Calculated properties

| Crystal | System | Theory | Remark | Result |
|---|---|---|---|---|
| clean AlN (10-10) facet | reaction SiH4(g) → SiH3* + H* (dissociative adsorption; SiH3 goes to the Al atom and H to the N atom) at two top atoms that face each other across a trough (bare Al and bare N), cell cross-section 1.23 nm² parallel to the surface | r2SCAN+rVV10 | - | r(Si-Al), bond formed, in the product geometry 2.52 angstrom; r(H-N), bond formed, in the product geometry 1.02 angstrom |
| CH3CH2OH* → CH3CH2O* + H* on Ru(0001) precovered with 9.8 CO/nm² | 1.02 nm² of surface per periodic cell | harmonic transition-state theory on r2SCAN+rVV10//rev-vdW-DF2 | the same calculation in rev-vdW-DF2 missed its lab check on clean surfaces' barriers; the barrier may be too high, as the path starts above the reactants' lowest state; any barrier to entering the layer is left out | log10 of the reactive uptake coefficient at 300 °C, excluding site blocking by the layer -2.3 |
| a-Ga-Zn-O (cation ratio Ga:Zn = 5:1) | Ga atom (bonded to 5 O; 3.80 Å from the defect) at interstitial H (charge -1; as H on metal; nearest metals Ga at 1.7 Å, Ga at 1.8 Å, Ga at 2.8 Å, Ga at 3.0 Å and Ga at 3.6 Å) | HSE06 on r2SCAN geometries | such values missed their lab check; a learned potential made the glass; usually not the lowest form at this charge; includes a lasting rearrangement of the glass | quadrupole interaction constant C_Q of the ⁷¹Ga nucleus 18.2 MHz |
| Ag_i in amorphous Si4O5N2 | q = +1 e, averaged over the simulation cells | r2SCAN+rVV10 on r2SCAN geometries | not checked against measurements; a learned potential made the glass | migration barrier over 10 Å from the lowest-energy site 0.98 eV |